Task: estimate the r²SCAN+rVV10 result for the (012) surface of ThNi3 (Pmma) (no spin).
Answer: surface energy 1.9 J/m2

Q: What does r²SCAN+rVV10 give for NaAlSnP2(01-15) surface (R3m, #160) (remark: may be polar)?
A: The surface energy is 0.7 J/m2.

Q: What does r²SCAN give for Zr3Ag2Zn2(001) surface (I4/mmm, #139)?
A: The surface energy is 1.4 J/m2.

Q: What does r²SCAN+rVV10 give for SrLa5ZnW2O13Cl5(100) surface (P-1, #2)?
A: The surface energy is 0.7 J/m2.

Q: What does r²SCAN give for the (01-18) surface of Ca3(PO4)2 (R-3m)?
A: The surface energy is 0.9 J/m2.

Q: What does r²SCAN+U give for Sr4MnTi3O12(100) surface (Im-3m, #229) (remark: may be polar)?
A: The surface energy is 1.3 J/m2.

Q: What does r²SCAN give for the (10-10) surface of ScNb3Mo2N6 (P-6)?
A: The surface energy is 2.9 J/m2.

Task: estimate the r²SCAN result for InAlO3(10-14) surface (R3c, #161) (remark: may be polar).
Answer: surface energy 1.8 J/m2